Calculated properties

According to r2SCAN+rVV10, Hf3P2S3 in C2/m has an average volume per atom of 20.0 Å³/atom.